First-principles data

| Formula | Case | Functional | Remark | Activation energy relative to the separately adsorbed reactants [eV] |
|---|---|---|---|---|
| the reaction Ru(Me-amd)2(CO)2* + H* → Ru(Me-amd)(CO)2* + HMe-amd* on Ru(0001) precovered with 5.0 H per nm² | 1.59 nm² cell, HMe-amd: N,N'-dimethylacetamidine, Me-amd: N,N'-dimethylacetamidinate | optB88-vdW//rev-vdW-DF2 | the same calculation in rev-vdW-DF2 missed its lab check on clean surfaces' barriers; the barrier may be far too high, as the path may not begin at the reactant's lowest pose; the saddle has no imaginary mode on a rigid slab; the search may have missed a lower arrangement of the layer; the barrier may be too low, as DFT didn't follow the whole path; DFT didn't follow the whole path | 1.61 |
| reaction Ir(acac)(CO)2* + O* → Ir(CO)2* + CH3C(O)2CHC(CH3)O* on Ir(100) | acac: acetylacetonate | r²SCAN+rVV10//rev-vdW-DF2 | the same calculation in rev-vdW-DF2 missed its lab check; only an estimate, as no saddle converged | 0.95 |
| reaction Rh(hfac)(CO)2* + O* → Rh(CF3C(O)CC(CF3)O)(CO)2* + OH* on Rh(100) | hfac: hexafluoroacetylacetonate | RPBE//rev-vdW-DF2 | the barrier may be too low, as DFT didn't follow the whole path | 1.24 |
| reaction Mo(CH2CHCH2)Cp(CO)2* + H* → Mo(CH2CHCH2)(CO)2* + CpH* on Mo(111) | - | optB88-vdW//rev-vdW-DF2 | the same calculation in rev-vdW-DF2 missed its lab check; the path may rise further; the barrier may be far too high, as the path may not begin at the reactant's lowest pose; only an estimate, as no saddle converged | 1.61 |